Computed values

When Re incorporated on the Si sublattice (ReSi) in low quartz (SiO₂) (charge -1, spin 2, about C2 symmetry, nucleus: O with 2 Si at 1.60 to 1.62 Å, 4.04 Å from the atom with the most spin, mean of 2 alike) is calculated with r²SCAN on HSE06 geometries (remark: the ground state is unsure), the ¹⁷O quadrupole coupling constant is -5.01 MHz and the Voronoi atomic spin population ρ is 0.004 electrons.
We ran r²SCAN on HSE06 geometries on Sn incorporated on the Hf sublattice (SnHf) in monoclinic HfO₂ (charge -1, spin 1/2, about C1 symmetry, nucleus: O with 2 Hf at 2.01 to 2.10 Å and 1 Sn at 2.06 Å, 2.06 Å from the atom with the most spin) (remark: this charge is never the stable one) and found that its ¹⁷O quadrupole coupling constant is -1.93 MHz and its Voronoi atomic spin population ρ is 0.060 electrons.